Simulation summary

Si, silver on a lattice site (AgSi), charge -2, spin 1/2, about C1 symmetry, nucleus: Si with 4 Si at 2.35 to 2.36 Å, 3.84 Å from the atom with the most spin
functional: PBEsol on HSE06 geometries
spin density integrated over the atom's Voronoi cell: 0.019 electrons